Calculated properties

Formula; Symmetry; System; Theory; Remark; Result
pyridine adsorbed on bare TiN(111), ending in Ti; -; adsorbed without dissociation, 1.08/nm²; r2SCAN+rVV10; "may include a change of the slab's magnetic state; the slab's magnetism is unchecked; the slab's magnetism is probably much exaggerated"; "total Bader charge summed over the adsorbate atoms, net of nuclear charge -3.00 e; ΔΦ -0.80 eV; absolute value of the Hirshfeld magnetic moment on the adsorbate 0.00 μB"
non-crystalline InGaZnO4 formed by cooling at 3 kelvin per picosecond; -; "O atom (bonded to 1 In, 2 Ga and 1 Zn; 2.52 Å from the defect) at an O vacancy holding one H (charge +1; as H on metal; the missing O was bonded to 1 In, 1 Ga and 2 Zn; nearest metals Zn at 1.7 Å, Zn at 1.8 Å, Ga at 2.1 Å, In at 3.0 Å and Zn at 3.2 Å)"; LAK on r2SCAN geometries; "such values missed their lab check; a learned potential made the glass; includes a lasting rearrangement of the glass"; electric quadrupole coupling constant C_Q of the O-17 nucleus -2.66 MHz
gaseous ClF3; -; name: chlorine trifluoride; B2GP-PLYP-D3(BJ)//ωB97X-D3(BJ); not checked against measurements; "vertical IP 13.21 eV; first adiabatic ionization energy 12.51 eV; EA_v 1.17 eV; adiabatic electron affinity 3.50 eV; anion vertical detachment energy 5.45 eV"
the reaction 3 Ir(EtCp)(cod)(g) + 5/2 Si2H6(g) → Ir3Si5(s) + 3 cyclo[C(CHCH3)CHCHCHCH](g) + 3 CHCCCH(g) + 6 C2H2(g) + 18 H2(g); -; cod: 1,5-cyclooctadiene; RPBE//rev-vdW-DF2; this method missed its lab check, putting depositions too far uphill; "E_elec(products) − E_elec(reactants) 23.18 eV; Gibbs free energy change at 200 °C for gaseous reactants and products each at 1 bar 2.52 eV; Gibbs free energy change at 300 °C for gaseous reactants and products each at 1 bar -1.06 eV; Gibbs free energy change at 400 °C for gaseous reactants and products each at 1 bar -4.68 eV"
hexagonal BN; -; Zr at the B position; r2SCAN+rVV10 with HSE06 band edges; this method missed its lab check; "max. stable charge state q 1 e; lowest stable net charge -1 e"
a-Al2O3 with a surface OH coverage of 7.2 per nm²; -; "reaction O-H* + Mo(MeCp)(CO)2(NO) → O-Mo(CO)2(NO)* + MeCpH (Mo(MeCp)(CO)2(NO) = dicarbonyl(methylcyclopentadienyl)(nitrosyl)molybdenum) at a full inhibitor layer of bis(dimethylamino)dimethylsilane (bound by SiMe2(NMe2)2 + H* → SiC4H12N* + C2H7N; 1.8 per nm²), cell footprint 1.11 nm², gas pressure set to 10 Pa"; transition-state theory on ωB97M-V//r2SCAN+rVV10; "not checked against measurements; an unconfirmed saddle; one patch of a glass that a learned potential made; the slab has a lower form; with estimated vibrations"; "log10 of the net turnover frequency in s⁻¹ at 150 °C, neglecting competing reactions -23.5; log10 of the net turnover frequency in s⁻¹ at 250 °C, neglecting competing reactions -19.4; log10 of the net turnover frequency in s⁻¹ at 350 °C, neglecting competing reactions -16.6"
CH2C adsorbed on Al/Ni-terminated NiAl(110); -; -; rev-vdW-DF2; -; "nearest surface Ni distance from adsorbate C 1.90 angstrom; nearest surface Al distance from adsorbate C 2.19 angstrom; C-C bond length of the adsorbed species 1.41 angstrom; intramolecular C–H bond length of the adsorbed species 1.10 angstrom"
amorphous SiO2 with 4.1 OH per nm²; -; "band of the skeletal bend at CH bonded to two C and Hf (mixed with the bend of CH bonded to two C and Hf; skeletal bend at Hf bonded to five C, N and two O; 2 modes per cell) at the reacting site after the step O-H* + O-Hf(C5H5)(NMe2)2* → (O)2Hf(C5H5)(NMe2)* + HNMe2 (earlier: HfCp(NMe2)3 binds at O-H and loses NMe2 as HNMe2), 1.5 nm² cell"; PBEsol; "not checked against measurements; one small patch, and a learned potential made the glass; the product may have lower forms; rough, from few k-points"; total in-plane IR intensity per cell (both components added) 8.3 km/mol
bare W(110); -; "reaction MoO2(acac)2 → C10H13MoO6* + H* (by C-H scission; MoO2(acac)2 = bis(acetylacetonato)dioxomolybdenum) at a full inhibitor layer of aniline (bound by aniline → C6H6N* + ½ H2; 2.0 per nm²), 1.48 nm² cell, gas at 10 Pa"; transition-state theory on rev-vdW-DF2//r2SCAN+rVV10; "not checked against measurements; assumes that the H is carried off; with estimated vibrations"; "log10 of the net turnover frequency in s⁻¹ at 150 °C, neglecting competing reactions -9.1; log10 of the net turnover frequency in s⁻¹ at 250 °C, neglecting competing reactions -4.9; log10 of the net turnover frequency in s⁻¹ at 350 °C, neglecting competing reactions -2.0"
reaction Ru(EtCp)(dmpd)* → Ru(CH3C(CH)CHC(CH2)CH3)(EtCp)* + H* on Ru(0001) precovered with 1.3 (EtCp) per nm²; -; 1.59 nm² cell, dmpd: 2,4-dimethylpentadienyl; harmonic transition-state theory on r2SCAN+rVV10//rev-vdW-DF2; "the same calculation in rev-vdW-DF2 missed its lab check on clean surfaces' barriers; the barrier may be too high, as the path starts above the reactants' lowest state; any barrier to entering the layer is left out; may be too fast, as any rise to the separated fragments isn't counted"; log10(reaction probability per collision from the gas) at 300 °C, site blocking by the layer ignored 0.0
c-Si; -; Ru in an interstitial position, charge 0, spin 1, about Td symmetry, nucleus: Si with 4 Si at 2.35 to 2.36 Å, 4.52 Å from the atom with the most spin, mean of 12 alike; PBEsol on HSE06 geometries; the isotropic part lacks core polarization; "A_iso(²⁹Si) -9.62 MHz; ²⁹Si anisotropic HFCC A_aniso (A∥ = A_iso + 2A_aniso) -0.87 MHz"
β-Si3N4(0001) with 6.0 NH2 and 6.0 NH per nm²; -; "band of the wag of NH2 bonded to N (mixed with the N-N stretch of NH2 bonded to N; one mode per cell) at the reacting site after the step N-MoF5* + N2H4 → N-MoF4(NHNH2)* + HF (earlier: MoF6 binds at N-H and loses F as HF; one surface proton had also moved), 1.5 nm² cell"; rev-vdW-DF2; "not checked against measurements; the product may have lower forms"; IIR per cell (E ⊥ surface) 170 km/mol
the aqueous equilibrium [Co(NH3)4(H2O)2]³⁺ ⇌ [Co(NH3)4(OH)(H2O)]²⁺ + H⁺; -; -; ωB97M-V/SMD//B3LYP-D4 with 12 explicit outer waters plus a DLPNO-CCSD(T) correction found without them; "the same calculation in ωB97M-V/SMD missed its lab check; the method's mean absolute error on like measurements is 1.9 log units"; −log₁₀ Ka (T = 25 °C) 4.0
gas-phase dissociative electron attachment e⁻ + InMe2(StBu) → InMe(StBu)⁻ + CH3; -; -; B2GP-PLYP-D3(BJ)//ωB97X-D3(BJ); not checked against measurements; thermochemical threshold at 0 K 0.71 eV
4H-SiC; P63mc; vanadium (V, which isn't a vacancy) on Si's site, on the quasi-cubic site of Si, net spin 0 μB at charge +1 and 1 μB at charge 0; HSE06; -; "mass-weighted structural difference ΔQ = (Σ mi ΔR_i²)^½ between charge states +1 and 0 0.60 amu^½ Å; maximum ionic displacement between the +1 and 0 charge states 0.06 angstrom"
gaseous Si(SiH3)F3; -; name: trifluoro(silyl)silane; ωB97M-V without VV10//ωB97X-D3(BJ); -; electric dipole moment 2.17 D